PBEsol in Quantum ESPRESSO on r2SCAN+rVV10 geometries run on a free-standing (111) film of 5 cation layers cut from rhombohedral (R3) HfO2, indexed on a 5.1 × 5.1 × 5.1 Å cell, in-plane lattice relaxed, with areas as cut, bare, faces named by its polarization as cut (remark: not checked against measurements; the film left that phase as it relaxed, and what it became depends on the search) finished: excess energy per surface area (mean of both faces, relative to the crystal) = 0.918 J/m²